Formula; Symmetry; System; Functional; Remark; Result
PbSn4S5; I4, #79; -; HSE06; -; formation enthalpy -0.40 eV per atom
Mg3Y2Co2; Cmmm, #65; -; GAM; -; density of electronic states g(E) within roughly 0.4 eV on either side of the Fermi level 0.955 states/eV per atom
ScAlTaNbO8; Cm, #8; -; GGA-PBEsol; doubtful; hole effective mass (harmonic mean over directions) 3.277 m_0
LaTi7Ni4; I-4m2, #119; mid pair; r²SCAN; -; density of electronic states g(E) within roughly 0.4 eV on either side of the Fermi level 1.311 states/eV per atom